First-principles data

- BaSrLa2O4 (space group P4/mmm), (100)-oriented surface: DFT (r2SCAN) surface energy γ 0.55 J/m²
- SrLa2Si2S2 (space group R-3m), spin-orbit: if heavy: DFT (r2SCAN) phonon-limited resistivity along the most conductive direction at room temperature 23.05 micro-ohm cm, resistivity anisotropy ρ_max/ρ_min 63.34, electrical resistivity due to phonon scattering at 77 K in the Ziman approximation, using r2SCAN with any correction for spin-orbit interaction 3.93 micro-ohm cm, phonon-limited TCR at room temperature (r2SCAN, including any SOC correction) 0.397 % per K, r2SCAN Drude scattering time τ of electrons at room temperature, including any SOC correction 9.9 fs, r2SCAN plasma energy including any spin-orbit correction 3.79 eV
- LiW3O5N (space group Cmc2_1), temperature: 300, mass of: Li, mass: 1.0: Boltzmann equation in r²SCAN+U, with Li's mass set to 1 Tr(κph)/3 at room temperature from the phonon Boltzmann equation at the r2SCAN+U level, with one atomic species assigned a different mass 31.00 W/m-K, κL along the highest-κL direction with one element's mass modified (BTE, r²SCAN+U, 300 K) 47.14 W/m-K, r2SCAN+U BTE phonon thermal conductivity κph in the direction of poorest heat conduction at room temperature, with one element's atomic mass changed 1.09 W/m-K, ratio of highest to lowest directional lattice thermal conductivity at room temperature from the Boltzmann transport equation with r2SCAN+U and a modified atomic mass for one element 43.27, average isotopically pure lattice thermal conductivity at room temperature (BTE, r2SCAN+U, atomic mass of one element modified) 31.49 W/m-K, mean fractional linewidth ⟨Γ/ω⟩ at room temperature from the phonon BTE (r2SCAN+U, one element assigned a different mass) 2.65 %
- HBO2 (space group P2_1): DFT (r2SCAN) total magnetic moment per atom 0.00 Bohr magnetons per atom
- SrCu4Sn2 (space group I4/mcm), (110)-oriented surface: DFT (r2SCAN) surface energy γ 0.95 J/m²
- Cs4Zn7Sn6Sb10 (space group R3c), (11-20)-oriented surface: DFT (r2SCAN) surface energy γ 0.38 J/m²
- InAlOCl (space group Pmmn): DFT (r2SCAN) average volume per atom 21.0 Å3/atom
- Pb3O2Br2 (space group Pnma): r²SCAN+rVV10 shear modulus of elasticity 14 GPa, elastic modulus (E) 36 GPa
- B2OS2 (space group R3m): rev-vdW-DF2 average volume per atom 12.9 Å3/atom
- Cs7NaPb8 (space group Pa-3): r²SCAN+rVV10 B0 12 GPa
- LaTa3O6 (space group P6_3/mcm): DFT (r2SCAN) calculated density 9.52 g cm⁻³, energy relative to competing phases 30 meV atom⁻¹, E_coh per atom 7.45 eV/atom
- NaGaSb4 (space group Pnma), (103) surface: r²SCAN+rVV10 surface energy γ 0.57 J/m²
- Hf2TiTaAl3 (space group P6mm): DFT (r2SCAN) B0 137 GPa
- TlMg2SbO6 (space group R3): hybrid DFT (HSE06) computed smallest valence-to-conduction band separation at the same k-point 3.00 eV
- TlBi3 (space group Pm-3m): r²SCAN+rVV10 average volume per atom 30.8 Å3/atom
- wurtzite CdSe (space group P63mc), wavelength: 630, thickness: 500, diameter: 5, bias: 0, gap: HSE06, bands: semilocal: HSE06, with r²SCAN's spin-orbit correction computed energy gap of the photodiode's absorbing layer 1.42 eV